Within MS0, a chromium atom occupying an iron lattice site (CrFe) in skutterudite EuFe4Sb12 (1 in 8) (remark: not the ground state; doubtful) is found to have a density of states within about 0.4 eV of the Fermi level of 0.405 states/eV per atom, a spin polarisation near the Fermi level of 74.92 %, a net spin moment of the cell of 14 μB and a largest spin moment on one atom of 6.630 μB.

orthorhombic Ir3RuSi2 (space group #26) was studied in r2SCAN meta-GGA, where its density of states within about 0.4 eV of the Fermi level equals 0.480 states/eV per atom.

A germanium atom occupying a tungsten lattice site (GeW) in D019 Co3W (1 in 6) was studied in GGA-PBEsol, where its density of states within about 0.4 eV of the Fermi level equals 0.956 states/eV per atom, its spin polarisation near the Fermi level equals -1.23 % and its largest spin moment on one atom equals 0.073 μB.

Within DFT-LDA, Ga substituting for Ge (9-fold site) in Y5Ge6 (space group Cmmm) (8.33% Ga) (remark: doubtful: the cells may differ in a second way, such as a distortion that only some of them made, so their differences needn't come from the stated change) is found to have a density of states within about 0.4 eV of the Fermi level of 0.464 states/eV per atom.

Within r2SCAN meta-GGA, Ge substituting for As in Cu3AsTe4 (space group I-42m) (1 in 4) is found to have a density of states within about 0.4 eV of the Fermi level of 0.370 states/eV per atom.

orthorhombic Ga3SrZn (space group #42) was studied in GGA-PBEsol, where its density of states within about 0.4 eV of the Fermi level equals 0.322 states/eV per atom, its shear modulus (Hill average) equals 32.77 GPa, its Young's modulus (Hill average) equals 82.55 GPa, its Poisson's ratio (Hill average) equals 0.260, its longitudinal speed of sound in a polycrystal equals 4.100 km/s and its transverse speed of sound in a polycrystal equals 2.337 km/s.

hexagonal HfPo(11-20) (space group #194) (5.6 Å film) was studied in r2SCAN meta-GGA, where its density of states within about 0.4 eV of the Fermi level equals 0.640 states/eV per atom.

Within HSE06 hybrid DFT, a neutral Sc-on-Ga antisite (site 1 of 3) in Sc4Ga3Ge (space group Pmm2) (32-atom cell) is found to have a density of states within about 0.4 eV of the Fermi level of 0.534 states/eV per atom.

orthorhombic Ni3Ta (space group #69) was studied in optPBE-vdW, where its density of states within about 0.4 eV of the Fermi level equals 0.439 states/eV per atom.

Sb substituting for Ni in L12 Ni3Ge (space group Pm-3m) (1 in 24) was studied in DFT-LDA (remark: doubtful: the average over energy may be far from the value at the Fermi level itself, and can even change the other way), where its density of states within about 0.4 eV of the Fermi level equals 0.640 states/eV per atom.

Within r2SCAN meta-GGA, a germanium atom occupying an aluminum lattice site (GeAl) (next to 6 Al and 6 Nb) in tetragonal Al5Nb3 (space group #123) (1 in 20) is found to have a density of states within about 0.4 eV of the Fermi level of 0.416 states/eV per atom.

Within DFT-LDA, neutral antisite aluminum on the hafnium sublattice (AlHf) in cubic Al4HfTa (space group #216) (48-atom cell) is found to have a density of states within about 0.4 eV of the Fermi level of 0.440 states/eV per atom.

Within BEEF-vdW, monoclinic InSc4Se6 (space group #11) is found to have a density of states within about 0.4 eV of the Fermi level of 0.332 states/eV per atom.

HfNb2TiO8 (space group C2) was studied in r2SCAN meta-GGA, where its density of states within about 0.4 eV of the Fermi level equals 0.343 states/eV per atom and its largest spin moment on one atom equals 0.672 μB.

A neutral Bi-on-P antisite in Sc4PAsBi2 (space group P2/m) (32-atom cell) was studied in vdW-DF3-opt1, where its density of states within about 0.4 eV of the Fermi level equals 0.318 states/eV per atom.

Within HSE06 hybrid DFT, the (100) surface of CoCrAs2 (space group Pmn21) (5.2 Å film) is found to have a density of states within about 0.4 eV of the Fermi level of 0.242 states/eV per atom, a spin polarisation near the Fermi level of 42.78 % and a largest spin moment on one atom of 3.504 μB.